Simulation summary

## CaLa₃Ir₂ in Ibam
r²SCAN results
EFG V_zz (Ir): 8.58 ×10²¹ V/m²
EFG asymmetry (Ir): 0.47

## Ba₃Sr₃AgZn₂ in P6̄2m
r²SCAN results
EFG V_zz (Ba): 4.74 ×10²¹ V/m²
EFG asymmetry (Ba): 0.59
abs(C_Q) for Ba: 27.0 MHz
highest-frequency Ba NQR line: 14.3 MHz
EFG V_zz (Sr): -1.85 ×10²¹ V/m²
EFG asymmetry (Sr): 0.52

## Sr₁₄Al₈Bi₃ in R3̄
r²SCAN results
EFG V_zz (Bi): -6.33 ×10²¹ V/m²
EFG asymmetry (Bi): 0.58
abs(C_Q) for Bi: 64.6 MHz
highest-frequency Bi NQR line: 10.5 MHz

## Ti₂Mn₂RhIrAl₂ in P4̄m2
r²SCAN results
EFG V_zz (Ir): 5.45 ×10²¹ V/m²
EFG asymmetry (Ir): 0.30
abs(C_Q) for Ir: 108 MHz
highest-frequency Ir NQR line: 54.6 MHz
EFG asymmetry (Al): 0.08